1. CF₂ on C(100)-(2×1):H with one H per dimer carbon, coverage 0.99 × 10¹⁴ cm⁻², molecular state: ωB97M-V//r2SCAN+rVV10 (remark: not checked against measurements) energy of adsorption, negative when adsorption is favorable -0.16 eV